r²SCAN+U (on a learned potential's structures, which DFT didn't relax again where its forces were small, with any size correction from that potential's own relaxations) predicts that nickel fluorosilicate (space group R-3, #148) (ion: F, by: vacancy, directions: 3) has a 3D F vacancy migration barrier of 1.46 eV.

r²SCAN+U (on a learned potential's structures, which DFT didn't relax again where its forces were small, with any size correction from that potential's own relaxations) gives NiSnF4 (space group P-1) (remark: here with no correction for the supercell's size) a 3D F vacancy migration barrier of 0.89 eV.